DFT results

r2SCAN+rVV10 gives Sr2ZnSbP (Cmc2_1) an isochoric specific heat at 298 K of 0.303 J/(g K).
r²SCAN predicts that Mg2SeS (R-3m) has an isochoric specific heat at 298 K of 0.577 J/(g K).
r²SCAN predicts that Ba2YAg5S6 (C2/m) has an isochoric specific heat at 298 K of 0.303 J/(g K).
r²SCAN gives SrVHO2 (P4/mmm) an isochoric specific heat at 298 K of 0.512 J/(g K).
r²SCAN predicts that K(H3PO4)(H2PO4) (P21/c) has an isochoric specific heat at 298 K of 0.861 J/(g K).
r2SCAN+rVV10 predicts that Cs2GeSe4 (C2/m) has an isochoric specific heat at 298 K of 0.257 J/(g K).
r2SCAN+U gives ZnVSF5 (P-1) an isochoric specific heat at 298 K of 0.687 J/(g K).
r²SCAN gives Ba2IrO5 (Pnma) an isochoric specific heat at 298 K of 0.298 J/(g K).
r²SCAN gives Y4N2SeS2 (C2/m) an isochoric specific heat at 298 K of 0.371 J/(g K).
r2SCAN+U gives Ni6O7 (P-1) an isochoric specific heat at 298 K of 0.546 J/(g K).
r2SCAN+rVV10 gives Rb4La3CeSe8 (R-3m) an isochoric specific heat at 298 K of 0.254 J/(g K).
r²SCAN predicts that Y7ScO12 (C2/c) has an isochoric specific heat at 298 K of 0.465 J/(g K).
r²SCAN predicts that Mg6SnO8 (Fm-3m) has an isochoric specific heat at 298 K of 0.715 J/(g K).
r²SCAN predicts that BiAu3O6 (C2/m) has an isochoric specific heat at 298 K of 0.220 J/(g K).
r²SCAN gives Na2PdF4 (P2_1/c) an isochoric specific heat at 298 K of 0.664 J/(g K).
r2SCAN+U predicts that CaFe2Sb2(PO4)6 (R-3) has an isochoric specific heat at 298 K of 0.585 J/(g K).
r²SCAN gives CaMg2AsP (P3m1) an isochoric specific heat at 298 K of 0.583 J/(g K).
r²SCAN predicts that LaCuMgS3 (P2_1/m) has an isochoric specific heat at 298 K of 0.429 J/(g K).
r²SCAN gives Na2CrTi2Se6 (P-1) an isochoric specific heat at 298 K of 0.389 J/(g K).
r²SCAN gives Cu2Te2O5Br2 (P-4) an isochoric specific heat at 298 K of 0.366 J/(g K).
r²SCAN gives Ba2Sr2Y2Cu6O13 (Fmm2) an isochoric specific heat at 298 K of 0.432 J/(g K).
r2SCAN+rVV10 predicts that silicon ditelluride (I-42d) has an isochoric specific heat at 298 K of 0.243 J/(g K).
r2SCAN+rVV10 gives TlSn2Br5 (I4/mcm) an isochoric specific heat at 298 K of 0.234 J/(g K).
r2SCAN+rVV10 predicts that Cd3SeS2 (Fdd2) has an isochoric specific heat at 298 K of 0.293 J/(g K).
r2SCAN+rVV10 predicts that Ag2ZnGeTe4 (I-4) has an isochoric specific heat at 298 K of 0.224 J/(g K).
r²SCAN gives Na2PtSe2 (Cmc2_1) an isochoric specific heat at 298 K of 0.299 J/(g K).
r2SCAN+rVV10 predicts that Tl2GeSe3 (P-1) has an isochoric specific heat at 298 K of 0.201 J/(g K).
r2SCAN+U predicts that rutile iron(II) fluoride (P4_2/mnm) has an isochoric specific heat at 298 K of 0.689 J/(g K).
r²SCAN gives Li3Gd(BO3)2 (P2_1/c) an isochoric specific heat at 298 K of 0.651 J/(g K).
r2SCAN+rVV10 predicts that Ba3CaS4 (Cmmm) has an isochoric specific heat at 298 K of 0.328 J/(g K).
r2SCAN+U predicts that CaVF5 (C2/c) has an isochoric specific heat at 298 K of 0.784 J/(g K).
r²SCAN gives Rb2Sn(IO3)6 (R-3) an isochoric specific heat at 298 K of 0.394 J/(g K).